Computed values

Hf(OtBu)4 adsorbed on TiN(111), with a full layer of O in the places of the next N, and H on one O in three, 0.62 intact molecules per nm² / vdW-DF2 (remark: an idealized termination; at best metastable, as a reacted form is lower in r2SCAN+rVV10) / minimum Hf-O distance between adsorbate Hf and surface O: 2.66 Å
Ta [Im-3m], freestanding 0.75-nm-diameter nanowire oriented along the [111] direction, 7 atoms per unit cell / PBEsol on rescaled r2SCAN geometries (remark: functionals differ widely on its moments) / maximum magnetic moment per atomic site: 0.00 Bohr magnetons
wurtzite ZnO [P63mc], C on O's site, charge +1, spin 3/2, about C3v symmetry, nucleus: C with 4 Zn at 2.14 to 2.17 Å, part of the defect and with the most spin / DD-PBE0 on HSE06 geometries (remark: this charge is never the stable one) / isotropic ¹³C hyperfine coupling constant: 20.8 MHz / dipolar part of the ¹³C hyperfine interaction, (A∥ − A_iso)/2: 0.26 MHz / integrated spin magnetization in the atom's Voronoi volume: 1.995 electrons
interstitial H near Si3N4 on polar Al0.25Ga0.75N faces, 5.4 Å into the amorphous Si3N4 from interface 2, the N face, (000-1), of Al0.25Ga0.75N against Si3N4, bonded to 1 N at charge +1, bonded to 1 Si at charge -1, Fermi level at the VBM of Al0.25Ga0.75N, against H2 molecules / HISS (remark: one site in one model; not checked against measurements) / E_form(q = +1): -3.75 eV
Ti(OMe)4 adsorbed on Si(100)-(2×1), with one Cl on each dimer atom, coverage 0.85 per nm², intact / r2SCAN+rVV10 (remark: at best metastable, as a reacted form is lower in r2SCAN+rVV10) / shortest nonbonded distance from Ti of the adsorbed species to Cl of the substrate surface: 3.87 Å / largest Ti-O bond length change upon adsorption: 0.015 Å
β-Si3N4 [P6_3/m], C(i), spin-polarized, total moment 1 μB at charge state -1 and 0 μB at charge state -2, not the lowest-energy structure but a metastable one at charge state -1 / HSE / transition level ε(1-/2-) measured from the VBM: 3.01 eV / transition level ε(1-/2-) measured down from the CBM: 2.76 eV
3C-SiC [F-43m], Ta(Si), lowest formation energy configuration for each q / DD-r2SCAN (remark: not checked against measurements) / diagonal component of the isotropic elastic dipole tensor, P11 = P22 = P33 (charge state +1, EF at VBM, positive for lattice expansion): 10.8 eV
V_O–2H complex near the interface of a-Al2O3 on a-InGaZnO4, d_int = 5.1 Å (in a-Al2O3, from interface #1) / HSE (remark: one site in one model) / net spin magnetic moment in charge state +2: 0.00 Bohr magnetons
elementary step CH3C(CH)CC(CH)CH3* + O* → CH3C(C)CC(CH)CH3* + OH* on Ru(10-11) / optB88-vdW//rev-vdW-DF2 (remark: the same calculation in rev-vdW-DF2 missed its lab check; close to its periodic image, so may depend on the cell's size) / activation barrier with respect to the separately adsorbed reactants: 1.31 eV
Ta(NH)Br2 adsorbed on the nitrogen-terminated (10-11) face of epsilon-phase TaN / rev-vdW-DF2 / nearest surface N distance from adsorbate Ta: 2.11 Å / shortest Ta_ads–Ta_surf distance: 2.75 Å / nearest surface Ta distance from adsorbate Br: 2.71 Å / nearest surface Ta distance from adsorbate N: 2.17 Å / maximum Ta-Br bond length within the adsorbate: 2.58 Å / Ta–N bond distance in the adsorbate: 2.02 Å
In-Zn-O in the amorphous phase (In:Zn at. ratio 2:1), In atom (bonded to 6 O; 3.80 Å from the defect) at an O vacancy (charge 0; the missing O was bonded to 3 In; nearest metals In at 1.7 Å, In at 1.8 Å, In at 2.8 Å, In at 3.3 Å and In at 3.7 Å) / r²SCAN (remark: not checked against measurements; a learned potential made the glass; with the core hole its sign may differ) / In 1s binding energy shift in the initial-state approximation, relative to the In mean in the pristine film: -0.17 eV / initial-state In 1s core-level binding energy shift relative to the same atom in the defect-free structure: 0.01 eV
ZnGaInO4 [P2/m], Mn(Ga), Ga and Zn ordered in rows, charge +1, spin 3/2, about Cs symmetry, nucleus: O with 1 Mn at 1.78 Å and 2 Zn at 2.04 Å, 1.78 Å from the atom with the most spin / r2SCAN on HSE06 geometries (remark: in a test radical the isotropic part was over 25% off the all-electron value) / ¹⁷O hyperfine coupling (Axx + Ayy + Azz)/3: -4.69 MHz / oxygen-17 anisotropic hyperfine constant b, defined by A∥ = a + 2b: 7.06 MHz
an isolated pair of neutral Ar and Mn atoms, lowest electronic state found, relative to the separate atoms / scalar-relativistic LDA (remark: not checked against measurements) / V(r = 3 Å): 0.016 eV / V(r = 3.25 Å): -0.023 eV / V(r = 3.5 Å): -0.039 eV
amorphous SiO2 with 4.1 OH per nm², reaction O-H* + Hf(NMe2)4 → O-Hf(NMe2)3* + HNMe2 (Hf(NMe2)4 = tetrakis(dimethylamido)hafnium) at a full inhibitor layer of butylphosphonic acid (bound by BuPO3H2 + OH* → PC4H10O3* + H2O; 3.4 per nm²), less one molecule per cell,, 1.45 nm² cell, gas at 10 Pa / transition-state theory on rev-vdW-DF2//r2SCAN+rVV10 (remark: not checked against measurements; a higher saddle may lie on the way; an unconfirmed saddle; one patch of a glass that a learned potential made; the separated products may be too high; the slab has a lower form; with estimated vibrations) / log₁₀ of the net reaction rate per surface site (s⁻¹) at 150 °C, side reactions ignored: 1.4 / log₁₀ of the net reaction rate per surface site (s⁻¹) at 250 °C, side reactions ignored: 0.0 / log₁₀ of the net reaction rate per surface site (s⁻¹) at 350 °C, side reactions ignored: -0.8
clean W(110), surface W atom (bonded to 10 W, and to N of the adsorbate; level with the adsorbate-free surface's top heavy atom) beside the adsorbed product of the step aniline → NHPh* + H* (aniline dissociates at a bond to H), coverage = 0.88/nm2 / r2SCAN on r2SCAN+rVV10 geometries (remark: the product may have lower forms) / initial-state Bader charge of W (no core hole): 0.29 e / q_Bader(W) with the core hole (hole charge included): -0.28 e
zinc-blende AlP [F-43m], Be(Al), q = -1, defect density 1×10²⁰ cm⁻³, without phonon-carrier scattering / r2SCAN + T-matrix and Boltzmann transport (remark: this method missed its lab check on dopants that give free carriers) / average defect scattering rate of 1 THz phonons from mass contrast alone: 0.014 ns⁻¹ / average defect scattering rate of 1.5 THz phonons from mass contrast alone: 0.076 ns⁻¹ / average defect scattering rate of 2 THz phonons from mass contrast alone: 0.26 ns⁻¹ / average defect scattering rate of 3 THz phonons from mass contrast alone: 1.7 ns⁻¹ / average defect scattering rate of 4 THz phonons from mass contrast alone: 8.7 ns⁻¹ / average defect scattering rate of 6 THz phonons from mass contrast alone: 41 ns⁻¹
outward diffusion of H at the Al/Sc-terminated Al3Sc(111) surface, the most weakly bound atom of an adsorbed layer of 10.3 H atoms/nm² (9 per cell), with the others left on the surface, from its most stable site up to 2.15 Å deep to that on the surface, no tunneling / r2SCAN+rVV10 + harmonic transition-state theory on rescaled rev-vdW-DF2 geometries and vibrations (remark: not checked against measurements; the saddle leads to a state with another adatom moved) / log10 k (k in s⁻¹) at 200 °C: 8.2 / log10 k (k in s⁻¹) at 300 °C: 9.1 / log10 k (k in s⁻¹) at 400 °C: 9.7
the reactant complex of the gas-phase abstraction SiH3N(CH3)2 + Cl → SiH2N(CH3)2 + HCl, doublet / ωB97X-D3(BJ) / Si-H bond length (bond that breaks during the reaction): 1.47 Å / Si-H Mayer bond order (bond broken by the reaction): 0.96 / chlorine–hydrogen distance for the bond that the reaction forms: 3.08 Å / chlorine-hydrogen bond order from Mayer analysis for the bond that the reaction forms: 0.00
regular O atom near the a-SiO2/a-InGaZnO4 interface, 2.2 Å into the amorphous InGaZnO4 from interface 2, total charge +1, reaction: O-H → H on another O, sought towards the channel's middle / r²SCAN (remark: one path at one site in one model; the products have a lower arrangement; only H's modes are counted; not checked against measurements) / zero-point energy correction to the forward activation energy, with hydrogen: -0.141 eV / ZPE correction to Ea,fwd with D in place of H: -0.099 eV / ZPVE correction to the reverse reaction barrier with H: -0.141 eV / ΔZPE of the reverse barrier with deuterium: -0.100 eV / reaction-energy shift from zero-point motion for ¹H: 0.000 eV / ΔE_ZPE (reaction, D): 0.000 eV
(Be, Sn)-codoped w-AlN with Be on 25% and Sn on 25% of cation sites, zero stress, one Al24Be12Sn12N48 special quasirandom structure (SQS) / r2SCAN+rVV10 (remark: this method missed its lab check) / kt²: 7.0 %
(3-dimethylaminopropyl)dimethylindium adsorbed on bare β-Ga2O3(010), coverage 0.73 per nm², intact / RPBE-D3//r2SCAN+rVV10 (remark: not checked against measurements; partly dissociated, with a bond stretched by over 18%; the surface is metastable, as it has a lower form; at best metastable, as a reacted form is lower in r2SCAN+rVV10) / adsorption energy (negative if bound): -2.54 eV
third transition state for H3PO4-assisted hydrolysis of the Si–N bond in the silicon nitride cluster model Si(NH2)F2-NH2 in aqueous solution, 3 further explicit waters, etchant at 1 mol/L, associative path; at this point: Si-O forms / B3LYP-D4/C-PCM / interatomic distance r(Si-N) for the bond to the departing group: 1.878 Å / imaginary frequency magnitude: 103 1/cm / forming Si–O bond distance: 2.748 Å / attack angle relative to the bond to the leaving group: 96 deg
ordered Hf0.5Zr0.5O2 [Pc], Rh(Hf), ordered alloy, lowest-energy configuration for each charge state / DD-r2SCAN (remark: not checked against measurements) / lowest of the three principal elastic dipole components, charge -1, Fermi level pinned to the VBM (positive = lattice dilation): -1.8 eV / intermediate principal value of the elastic dipole tensor (positive = expansive) for charge state -1, Fermi level at the VBM: -0.2 eV / most positive principal value of the elastic dipole tensor for charge state -1, Fermi level pinned at the VBM (positive for an expansive defect): 6.5 eV
IrAl [Pm-3m], free-standing 0.85 nm thick (110) film, 4 atomic layers / PBEsol on rescaled r2SCAN geometries / density of states at the Fermi level: 0.406 states/(eV atom)
fluorinated monoclinic HfO2(-111) surface (18.3 F/nm²), C atom (bonded to 2 C and N) of intact adsorbed aniline, coverage = 0.76/nm2 / PBEsol ΔSCF on r2SCAN+rVV10 geometries (remark: not checked against measurements; the surface is metastable, as it has a lower form; a bond of the surface opens) / C 1s XPS chemical shift with respect to aniline in the gas phase (C bonded to N and 2 C): 0.72 eV
isolated neutral Fe–Pd atom pair, lowest of the calculated electronic states / scalar-relativistic r2SCAN / ε_HOMO(R = 1.3 Å): -3.97 eV / ε_HOMO(R = 1.4 Å): -4.04 eV / ε_HOMO(R = 1.5 Å): -3.95 eV / ε_HOMO(R = 1.6 Å): -3.77 eV / ε_HOMO(R = 1.8 Å): -3.65 eV / ε_HOMO(R = 2 Å): -3.91 eV
reaction Al(acac)(CH3)* → Al(CH3)* + acac* on Co(0001), acac: acetylacetonate / RPBE//rev-vdW-DF2 / reaction barrier measured from the adsorbed reactant: 1.00 eV
gas-phase reaction C6H5NH2 + Si(OCH3)(OSiH3)3 → Si(OH)(OSiH3)3 + C6H5NHCH3, second reactant: a molecular model of a methoxy group; surface modeled: silica / transition-state theory with Eckart tunneling on PBE0-D3(BJ)//ωB97X-D3(BJ) (remark: not checked against measurements) / log₁₀[k∞(100 °C)/(cm³ molec⁻¹ s⁻¹)]: -54.0 / log₁₀[k∞(200 °C)/(cm³ molec⁻¹ s⁻¹)]: -46.1 / log₁₀[k∞(300 °C)/(cm³ molec⁻¹ s⁻¹)]: -40.9 / log₁₀[k∞(400 °C)/(cm³ molec⁻¹ s⁻¹)]: -37.3
the reaction cyclo[CH2CH2CH2CH2CH2]* → cyclo[CH2CH2CH2CH2CH]* + H* on Si-terminated MnP-type RhSi(011) (axes b < a < c) / rev-vdW-DF2 / d(C–H) at the transition state for the bond being cleaved: 1.52 Å / imaginary frequency of the transition state (magnitude, rigid slab): 1046 1/cm / Bader charge on the adsorbate in the transition state (net): -0.32 e / zero-point energy contribution to the forward activation barrier: -0.13 eV
W substituting for one Al atom at a depth of 2.1 Å in Al/Ni-terminated NiAl(110) / r2SCAN+rVV10 on rescaled rev-vdW-DF2 geometries (remark: the same calculation in rev-vdW-DF2 missed its lab check on pure metals) / E_sub (W replacing Al, solid W and Al as references): 2.16 eV / energy of the impurity at this site relative to the same kind of site 4.2 Å deep (negative means more stable here): -0.44 eV
LaF3(0001) facet, reaction La* + 3 F* + 3 C2H6(g) → La vacancy + La(C2H5)3(g) + 3 HF(g) at a top La atom (originally bonded to 9 F), cell area 1.33 nm² / ωB97M-V//r2SCAN+rVV10 (remark: r2SCAN+rVV10 missed its lab check on which materials etch) / overall reaction energy per removed atom: 14.86 eV
clean NiSi(010) surface (indexed in Pnma with b as the shortest axis), surface Ni atom (bonded to 6 Si; 1.4 Å below the surface's top heavy atom; one of 4 alike) / r2SCAN ΔSCF on r2SCAN+rVV10 geometries (remark: its lab check passed, but had no case like this; the thin slab distorts; the surface is metastable, as it has a lower form; its calibration, in a metal, may not carry over) / Ni 2p3/2 binding energy (referenced to the Fermi level, calibrated to one measured line): 853.49 eV